First-principles data

When Ni4As3P5 (R3) is calculated with DFT-PBEsol, the total magnetic moment per atom is 0.00 μ_B/atom.